## chlorine atom replacing aluminum at the Σ3 [1-10](112) symmetric tilt grain boundary in RhAl of CsCl type, 1 solute atom per 0.87 nm²
DFT-PBEsol results
remark: not checked against measurements
segregation energy from a substitutional site in bulk RhAl (negative if bound) (most stable site): -0.79 eV